* calcite-type aluminum orthoborate (R-3c, no. 167): PBE0 formation enthalpy -2.84 eV per atom
* PtRuSb6 (C2/m, no. 12): r2SCAN+rVV10 shear elastic modulus 62 GPa, tensile modulus 154 GPa
* Mg6NiO9Zn2 (P-3m1, no. 164), temperature: 300, grain: 20: Boltzmann equation in r2SCAN (remark: without scattering by spins) BTE-calculated mean phonon thermal conductivity κ_ph at room temperature using the r²SCAN functional 11.13 W/mK, lattice contribution to the thermal conductivity along the least conducting axis at room temperature, calculated by solving the BTE with the r²SCAN functional 6.82 W/mK, lattice thermal conductivity anisotropy ratio κ_max/κ_min at room temperature (BTE, r2SCAN) 1.95, direction-averaged κ_L (r2SCAN, 300 K, 20 nm grains) 6.5 W/mK
* MgRhScSn (F-43m, no. 216): DFT-PBEsol bulk modulus K 114 GPa
* Si2P2S (Cmc21): r2SCAN, static, by perturbation theory static SHG d_max (parallel polarizations) 80.81 pm/V, powder-averaged static SHG coefficient 35.59 pm/V
* Sr2LaBiAlO4 (P4/nmm): DFT-r2SCAN spectral width of the transparent region above the lowest plasmon frequency 1.05 eV, width of the hyperbolic energy window 1.68 eV, chroma C* 35, lightness L* 43, a* 35, CIELAB b* 0.0
* Tl2AgVO4 (C2/c): r2SCAN+U formation enthalpy -1.45 eV per atom
* Mg2VO3 (I4/mmm): DFT-HSE06 calculated band-gap energy 2.52 eV